Calculated properties

BaSr3Si2 in Pmc21; r2SCAN with spin–orbit coupling (remark: The undoped crystal's own electrons and holes change the coefficient by 10 μV/K or more up to 10¹⁹ per cm³ at 600 K and up to 10²⁰ at 900 K, and the second set's often at heavier doping and lower temperature too. Those values, of which some even have their sign reversed, hang on the gap, and on giving electrons and holes the same relaxation time. r2SCAN usually makes a gap too narrow. HSE06 gives these bands a gap of 0.56 eV); relaxation-time-normalized electrical conductivity of the undoped crystal parallel to the a axis at room temperature: 0.0039 ×10¹⁸ per Ω m s; relaxation-time-normalized electrical conductivity of the undoped crystal parallel to the a axis at 600 K: 0.28 ×10¹⁸ per Ω m s; relaxation-time-normalized electrical conductivity of the undoped crystal parallel to the a axis at 900 K: 1.4 ×10¹⁸ per Ω m s; intrinsic b-axis conductivity normalised by the relaxation time τ at room temperature: 0.00054 ×10¹⁸ per Ω m s; intrinsic b-axis conductivity normalised by the relaxation time τ at 600 K: 0.046 ×10¹⁸ per Ω m s; intrinsic b-axis conductivity normalised by the relaxation time τ at 900 K: 0.29 ×10¹⁸ per Ω m s
IrGe in Pnma; PBEsol with spin–orbit coupling; plasma frequency ω_p: 4.5 eV; Fermi-surface rms of the electron group velocity: 0.45 ×10⁶ m/s; electron–phonon coupling-weighted log-average phonon energy ħω_log: 8.9 meV; coupling-weighted RMS phonon energy: 14 meV; product λ⟨ω²⟩ of electron-phonon coupling strength and mean-square phonon energy: 150 meV²; phonon energy at which the cumulative electron-phonon coupling λ(ω) reaches half its total: 8.2 meV
MgZnS2 in P3m1; r2SCAN (remark: signs depend on the cell's orientation); e15 component of the piezoelectric stress tensor: 0.19 C/m2; e22 component of the piezoelectric stress tensor: 0.16 C/m2; e31 component of the piezoelectric stress tensor: 0.19 C/m2; e33 component of the piezoelectric stress tensor: -0.36 C/m2
PdAuTeO6 in C2/c, at 300 K; r2SCAN; cubic force at classical thermal amplitudes (% of harmonic): 15; four-phonon share of heat-carrying phonon scattering in per cent: 4; coherence contribution to lattice thermal conductivity in percent: 2